Calculated properties

| crystal | space group | method | computed band-gap energy [eV] |
|---|---|---|---|
| KGdHgTe3 | Cmcm | HSE06 | 1.64 |